DFT results

| crystal | space group | functional | remark | bulk over shear modulus | longitudinal sound speed [km/s] | transverse sound speed [km/s] | mean sound speed [km/s] | Debye temperature [K] | minimum lattice thermal conductivity [W/(m K)] |
|---|---|---|---|---|---|---|---|---|---|
| orthorhombic MgNiSi | Pnma | r²SCAN | metallic, and in good metals electrons carry most of the heat | 1.93 | 6.74 | 3.73 | 4.16 | 513 | 1.4 |